Simulation summary

Q: What does r2SCAN+U give for PbFe(BO3)2 (R-3)?
A: The absorption of a small sphere in water (400 to 700 nm) is 14 μm²/μm³ and the absorption of a small sphere in water (700 to 1350 nm) is 2.7 μm²/μm³.